Simulation summary

the reaction CO2* → CO* + O* on Si-terminated NiSi2(111) by harmonic transition-state theory on rev-vdW-DF2 (remark: this method missed its lab check on barriers) -> decadic logarithm of the forward rate coefficient in s⁻¹ at 200 °C 7.3, decadic logarithm of the forward rate coefficient in s⁻¹ at 300 °C 8.6, decadic logarithm of the forward rate coefficient in s⁻¹ at 400 °C 9.5, log10 of the reverse rate constant in s⁻¹ at 300 °C, per site at unit coverages 12.1, log₁₀ of the surface reaction probability per collision from the gas phase at 300 °C -6.0
reaction Si2H6* + Cl* → SiH3SiH2* + HCl* on Si-terminated ZrSi2(021) (axes c < a < b) by harmonic transition-state theory on rev-vdW-DF2 (remark: this method missed its lab check on barriers; a pose with a barely broken bond is lower) -> lg(k_f/s⁻¹) at 200 °C, site-normalised, unit coverages -2.5, lg(k_f/s⁻¹) at 300 °C, site-normalised, unit coverages 0.3, lg(k_f/s⁻¹) at 400 °C, site-normalised, unit coverages 2.2
the reaction Ti(Cp)* → Ti* + (Cp)* on Si/Ti-terminated C54-TiSi2(131) (axes a < b < c) by harmonic transition-state theory on rev-vdW-DF2 (remark: this method missed its lab check on barriers; a much lower path may exist) -> decadic logarithm of the forward rate coefficient in s⁻¹ at 200 °C -4.8, decadic logarithm of the forward rate coefficient in s⁻¹ at 300 °C -1.7, decadic logarithm of the forward rate coefficient in s⁻¹ at 400 °C 0.5, log10 of the reverse rate constant in s⁻¹ at 300 °C, per site at unit coverages 4.4
the reaction TiHCl3* + H* → TiCl3* + H2* on Al-terminated Al3Ti(110) by harmonic transition-state theory on rev-vdW-DF2 (remark: this method missed its lab check on barriers; the saddle is only one stage's, and another may be higher; DFT didn't follow the whole path) -> lg(k_f/s⁻¹) at 200 °C, site-normalised, unit coverages 3.9, lg(k_f/s⁻¹) at 300 °C, site-normalised, unit coverages 5.6, lg(k_f/s⁻¹) at 400 °C, site-normalised, unit coverages 6.8, log10 of the reverse rate constant in s⁻¹ at 300 °C, per site at unit coverages 6.9